Simulation summary

Calculations on a freestanding (001)-oriented Hf0.5Zr0.5O2 thin film 6 cation layers thick, cut from the ferroelectric orthorhombic Pca2_1 phase (polar axis c, Hf and Zr in alternate planes, 1×2 cell, with 2 × (OH⁻ added on the positive face and H⁺ added on the negative face), doped with 1 Zn for Hf and 1 O vacancy per 53 Å² cell, dopants in the middle layers) with r2SCAN on r2SCAN+rVV10 geometries (remark: not checked against measurements; the doped film is only metastable; includes a rearrangement of a face) yield an E_sol (wurtzite ZnO consumed, monoclinic HfO2 released) of 1.094 eV per Zn.